Calculated properties

orthorhombic ordered Ta0.25Nb0.75N in Cmmm | PET-OMat-S (machine-learned potential) | arithmetic mean of the Voigt and Reuss shear moduli 59.50 GPa | VRH-averaged elastic modulus E 166.6 GPa
trigonal TaWMoAs3 in P3m1 | PET-OMAD-S (machine-learned potential) | arithmetic mean of the Voigt and Reuss shear moduli 98.56 GPa | VRH-averaged elastic modulus E 252.1 GPa | elastic constant C11 255.9 GPa | elastic constant C12 110.7 GPa | elastic constant C13 167.8 GPa | elastic constant C33 375.9 GPa
tetragonal Fe4Co3Pd in P4/mmm | EAM (force field) | arithmetic mean of the Voigt and Reuss shear moduli 65.57 GPa | VRH-averaged elastic modulus E 176.0 GPa | elastic constant C11 219.1 GPa | elastic constant C12 166.8 GPa | elastic constant C13 168.9 GPa | elastic constant C33 222.8 GPa
tetragonal Mn6ZnAlC2 in P4/mmm | MACE-MPA-0 (machine-learned potential) | arithmetic mean of the Voigt and Reuss shear moduli 88.95 GPa | VRH-averaged elastic modulus E 224.7 GPa | elastic constant C11 278.9 GPa | elastic constant C12 97.73 GPa | elastic constant C13 97.25 GPa | elastic constant C33 278.8 GPa
monoclinic ordered In0.5Sc0.5N in Cm | r²SCAN | arithmetic mean of the Voigt and Reuss shear moduli 48.39 GPa | VRH-averaged elastic modulus E 130.3 GPa | Poisson's ratio (Hill) 0.347 | longitudinal acoustic velocity (polycrystalline average) 6.286 km s⁻¹ | aggregate shear-wave velocity VS 3.043 km s⁻¹
zinc-blende copper monochloride in F-43m, initial structure: R3m | GFN1-xTB (tight binding) | arithmetic mean of the Voigt and Reuss shear moduli 12.60 GPa | VRH-averaged elastic modulus E 35.32 GPa | E − EWZ -5.03 meV per atom | Poisson's ratio (Hill) 0.401 | longitudinal acoustic velocity (polycrystalline average) 4.410 km s⁻¹ [measured: shear modulus = 8.78 GPa (zincblende, Hill average from single-crystal stiffnesses, ultrasonic pulse), Young's modulus = 24.8 GPa, Poisson's ratio = 0.396 (zincblende, Hill average from single-crystal stiffnesses, ultrasonic pulse), longitudinal speed of sound = 3.512 km/s (zincblende, Hill average from single-crystal stiffnesses, ultrasonic pulse)]
rhombohedral gallium monosulfide in R-3m | LDA | arithmetic mean of the Voigt and Reuss shear moduli 23.96 GPa | VRH-averaged elastic modulus E 59.19 GPa | elastic constant C11 114.3 GPa | elastic constant C12 30.79 GPa | elastic constant C13 12.38 GPa
defect chalcopyrite CdGa2S4 in I-4 | PBE | arithmetic mean of the Voigt and Reuss shear moduli 21.52 GPa | VRH-averaged elastic modulus E 54.16 GPa | elastic constant C11 55.53 GPa | elastic constant C12 24.59 GPa | elastic constant C13 30.52 GPa
trigonal Cu2InScO4 in P-3m1 | MACE-MPA-0 (machine-learned potential) | arithmetic mean of the Voigt and Reuss shear moduli 36.16 GPa | VRH-averaged elastic modulus E 98.80 GPa | elastic constant C11 175.5 GPa | elastic constant C12 71.13 GPa | elastic constant C13 86.01 GPa | elastic constant C33 316.1 GPa
cubic CuCr4AlTe8 in F-43m | MACE-MPA-0 (machine-learned potential) | arithmetic mean of the Voigt and Reuss shear moduli 22.08 GPa | VRH-averaged elastic modulus E 58.56 GPa | elastic constant C11 81.76 GPa | elastic constant C12 43.29 GPa | elastic constant C44 24.21 GPa
MnPtAs in P42/mmc | MACE-MPA-0 (machine-learned potential) | arithmetic mean of the Voigt and Reuss shear moduli 24.93 GPa | VRH-averaged elastic modulus E 70.03 GPa | elastic constant C11 162.5 GPa | elastic constant C12 88.38 GPa | elastic constant C13 103.9 GPa | elastic constant C33 189.6 GPa
ilmenite-type magnesium metastannate | r²SCAN | arithmetic mean of the Voigt and Reuss shear moduli 84.71 GPa | VRH-averaged elastic modulus E 216.0 GPa | elastic constant C11 307.7 GPa | elastic constant C12 129.0 GPa | elastic constant C13 84.85 GPa
monoclinic TaNb2Bi3 in Cm | PET-OMat-S+D3(BJ) (machine-learned potential) | arithmetic mean of the Voigt and Reuss shear moduli 40.05 GPa | VRH-averaged elastic modulus E 108.6 GPa | Poisson's ratio (Hill) 0.356 | longitudinal acoustic velocity (polycrystalline average) 3.823 km s⁻¹ | aggregate shear-wave velocity VS 1.810 km s⁻¹ | θD^el 214.8 K
trigonal elemental selenium in P3_121 | PBE+D4 | arithmetic mean of the Voigt and Reuss shear moduli 21.23 GPa | VRH-averaged elastic modulus E 51.47 GPa | elastic constant C11 40.41 GPa | elastic constant C12 10.20 GPa | elastic constant C13 26.82 GPa [measured: shear modulus = 6.46 GPa (gray), Young's modulus = 23.4 GPa (hexagonal, isotropic average from single-crystal elastic constants, ultrasonics), C11 = 18.7 GPa (hexagonal, single crystal, 300 K), C12 = 7.1 GPa (hexagonal, single crystal, 300 K), C13 = 26.2 GPa (hexagonal, single crystal, 300 K)]
tetragonal ordered PbS0.5Se0.5 in P4/mmm | PET-OMat-S (machine-learned potential) | arithmetic mean of the Voigt and Reuss shear moduli 24.53 GPa | VRH-averaged elastic modulus E 63.51 GPa | energy relative to the C2/m phase 6.81 meV per atom | Poisson's ratio (Hill) 0.294 | longitudinal acoustic velocity (polycrystalline average) 3.323 km s⁻¹ | aggregate shear-wave velocity VS 1.794 km s⁻¹
cubic elemental magnesium in Fm-3m | PET-MAD-S 1.6 (machine-learned potential) | arithmetic mean of the Voigt and Reuss shear moduli 15.81 GPa | VRH-averaged elastic modulus E 41.67 GPa | elastic constant C11 46.75 GPa | elastic constant C12 33.70 GPa | elastic constant C44 28.18 GPa | Poisson's ratio (Hill) 0.318 [measured: Mg (P63/mmc): shear modulus = 17 GPa (approximate engineering value), Young's modulus = 43.6 GPa, Poisson's ratio = 0.291]